Ta3WCo6 [P1]
functional: HSE06
remark: doubtful: it includes the strain energy of another functional's geometry
Ta2Co3–W2Co3 mixing energy (Fdd2 endmembers as reference): -6.213 meV/atom